Calculated properties

MgMnF6 in P-31c
functional: HSE06 hybrid DFT
theoretical VBM–CBM gap: 5.36 eV